Computed values

Crystal & Symmetry & Theory & Mean nearest-neighbour (NN) distance of carbon for a coordination number of 4 [Å] \\
\hline
SnCSi₆ & Pmm2, #25 & r2SCAN meta-GGA & 2.025 \\
SiCO₄ & C222₁, #20 & DFT (PBEsol) & 1.386 \\